DFT results

According to r2SCAN, SrPdCu2 (No. 59) has a strontium 4d density of states at the Fermi energy per eV per strontium atom of 0.33, a palladium 4d density of states at the Fermi energy per eV per palladium atom of 0.16 and a copper 3d density of states at the Fermi energy per eV per copper atom of 0.078.
At the HSE06 level, C6H4F2 (difluorobenzene) (No. 14) shows a theoretical minimum direct band gap of 5.46 eV and a theoretical E_gap with SO coupling of 5.46 eV.
According to r2SCAN+SOC, LaTaRh2Sb2 (Pmn21) has a valence-band spin splitting of 0.00 meV, an α (VB spin splitting) of 0.08 eV Å and an energy separation of the spin-split conduction bands of 9 meV.
At the r2SCAN level, Hf2VPtN (No. 123) shows a ⟨ε_2^inter⟩ (800–2500 nm) of 27.
According to r2SCAN+rVV10, ReCO4N3H6 (No. 2) has an average Bader volume of Re of 11.4 Å^3, an average Bader volume of C of 4.0 Å^3, an average Bader volume of O of 17.2 Å^3, an average Bader volume of N of 15.7 Å^3 and an average Bader volume of H of 2.8 Å^3.
According to r2SCAN shifted to the HSE06 gap, Li3AlN2 (Ia-3) has a n(0) of 2.00, an electronic dielectric constant of 4.02, an index of refraction n for 589 nm light of 2.05, an Abbe number V_d of 29, an optical absorption edge at 1 μm⁻¹ (direct transitions only) of 4.51 eV and a theoretical optical absorption onset relative to E_g of 0.36 eV.
According to r2SCAN+rVV10, La6Ge2Te3Se (C2/m) has an E_form of -1.72 eV per atom.
According to r2SCAN, SnNbSe2 (No. 187) has a ⟨ε_2^inter⟩ (800–2500 nm) of 12.
At the r2SCAN+U level, BaBi4Cu3O12 (No. 204) shows a largest on-site spin moment (sphere-integrated) of 0.62 μB.
According to r2SCAN, MgPtPuO6 (No. 163) has an electron DOS effective mass of 30 m_0, a 300 K effective density of conduction-band states N_C of 4.2e+21 cm⁻³, an energy distance to the next-lowest conduction band with the same spin orientation of 0.00 eV, a hole effective mass m_p* of 20 m_0, a DOS effective mass m*_DOS (holes) of 17 m_0 and an effective DOS N_v (T = 300 K) of 1.7e+21 cm⁻³.
According to r2SCAN+SOC, Li2NiO3 (No. 12) has a r2SCAN-calculated gap including spin-orbit effects of 1.52 eV.
According to r2SCAN+rVV10, Cs2CdPH (No. 11) has a m_e* of 0.63 m_0.
At the r2SCAN level, Co2Ni9Ga (No. 123) shows a number of 4p electrons per gallium atom in filled states of 2.6 and an E_F-referenced center of mass of the occupied Ga 4p partial DOS of -4.49 eV.
According to r2SCAN, Co2ZnAl (Fm-3m) has a CIELAB lightness L* of 77, a color coordinate a* of 4, a colour coordinate b* of 6 and a colour coordinate C* (CIELAB) of 7.
According to r2SCAN, HfCoAs (No. 62) has a maximum ρλ over the transport axes of 260 ×10⁻¹⁶ Ω m².
At the r2SCAN level, BaMgPd2Zn2 (No. 164) shows a maximum ρλ over the transport axes of 25.9 ×10⁻¹⁶ Ω m².